[r2SCAN] InP (F-43m, no. 216), carbon on the phosphorus sublattice at the In-core 30° Shockley partial dislocation, Burgers vector 1/6⟨112⟩, line along ⟨110⟩, glide plane (111), core structure: glide set, with its core atoms paired along the line, one defect per 16.7 Å of line: nearest-neighbor distance of C at the dislocation core, charge state +1 = 2.15 Å, Löwdin charge on C at the dislocation core in charge state +1 = -0.85 e, core-centre distance of the minimum-energy site, charge +1 = 3.3 Å, excess Voronoi volume of its most stable site in the clean dislocation core, for charge state +1 = 0.0 %